Computed values

Crystal	Symmetry	Case	Theory	Result
Cs4Cl3Br	I4/mmm	(100) surface, 10.5 Å film	HSE06	conduction band minimum below the vacuum level 0.94 eV
rhombohedral Hf₂GaC	R3m, #160	neutral Ga antisite on the C site (GaC), 28-site supercell	LDA	near-Fermi-level density of states (DOS, window half-width ≈ 0.4 eV) 0.430 states/eV per atom
HfTiSSe3	-	sheet	optPBE-vdW	conduction band minimum below the vacuum level 5.55 eV
trigonal Ta₅W₂CN₆	P3m1, #156	-	LDA	near-Fermi-level density of states (DOS, window half-width ≈ 0.4 eV) 0.310 states/eV per atom
LaZnAl2Si	I4mm	neutral La vacancy, 25-atom cell	BEEF-vdW	near-Fermi-level density of states (DOS, window half-width ≈ 0.4 eV) 0.431 states/eV per atom
tetragonal Fe₂CoSnN	P4/mmm, #123	-	r2SCAN+rVV10	near-Fermi-level density of states (DOS, window half-width ≈ 0.4 eV) 0.597 states/eV per atom; spin polarization ratio near the Fermi energy -33.81 %; largest local magnetic moment (spin contribution) 2.259 Bohr magnetons
tetragonal Ta₃Nb₄CN₆	I4mm, #107	Nb-site Sb (SbNb) (site 3 of 4), dopant: Sb, 25%	r2SCAN	lattice parameter a 3.067 angstrom; c-axis length 35.43 angstrom; ⟨dNN⟩ (dopant site, 6-fold coordination) 2.749 angstrom; ΔV_atom/V_atom 10.23 %
trigonal RuGa₂Al₆	P31m, #157	neutral Ga antisite on the Al site (GaAl) (13-fold site), 27-atom cell, μi = μi(pure element)	PBEsol	E_form 0.08 eV